Simulation summary

1. WMo$_{3}$Se$_{6}$Te$_{2}$ (space group P3m1), W$_\text{Se}$ (q = 0) (site 2 of 6), 36-atom supercell, referenced to the pure elements: rev-vdW-DF2 ΔE$_{f}$ 5.4 eV